First-principles data

According to r2SCAN+rVV10, a free-standing (001) film of 6 cation layers cut from tetragonal (P42/nmc) ZrO2 (indexed on a 3.6 × 3.6 × 5.2 Å cell, with 2 × (O added as a peroxide) on each face per 26 Å² cell) (remark: not checked against measurements) has an average bond length in cation layer 1 from the surface (averaged over both surfaces) of 2.175 Å, an average bond length in cation layer 2 from the surface (averaged over both surfaces) of 2.156 Å and an average bond length in cation layer 3 from the surface (averaged over both surfaces) of 2.157 Å.